Zr6VZn5 [Cmmm]; DFT (r2SCAN); V$_{zz}$(V): 0.68 ×10²¹ V/m²; η$_Q$(V): 0.05; absolute value of the nuclear quadrupole coupling constant of vanadium: 0.852 MHz; highest nuclear quadrupole resonance frequency of vanadium: 0.183 MHz
Ca$_5$In$_2$ [Ibam, No. 72]; DFT (r2SCAN) (remark: metallic, and in good metals electrons carry most of the heat); Pugh's ductility index (B/G): 1.45; longitudinal elastic wave velocity (v$_l$): 4.21 km/s; transverse sound velocity: 2.52 km/s; v$_m$: 2.79 km/s; characteristic Debye temperature Θ: 259 K; minimal lattice thermal conductivity (k$_{min}$): 0.50 W/mK